Formula  Space group  Case  Method  Result
KHf2Zr4As3Te6  Cm  -  r2SCAN  formation energy -1.21 eV per atom
Be4SnAs11  C2/m  -  r2SCAN  bulk modulus 41 GPa
ThHfZr4Ge2O16  P2  temperature: 300  r2SCAN  lattice thermal conductivity in its best direction at 300 K by the Boltzmann equation in r2SCAN 2.87 W/(m K); mean lattice thermal conductivity with one isotope of each element at 300 K by the Boltzmann equation in r2SCAN 2.42 W/(m K); share of the heat-carrying phonons' scattering that is by four-phonon collisions at 300 K by the Boltzmann equation in r2SCAN 13.3 %; free path beyond which half of the heat is carried at 300 K by the Boltzmann equation in r2SCAN 4.9 nm; lattice thermal conductivity along a at 300 K by the Boltzmann equation in r2SCAN 2.87 W/(m K); lattice thermal conductivity along b at 300 K by the Boltzmann equation in r2SCAN 2.60 W/(m K)
2H-LiTaSe2  -  -  r²SCAN+rVV10  density 8.08 g/cm³; energy above competing phases -14 meV/atom; cohesive energy 5.00 eV/atom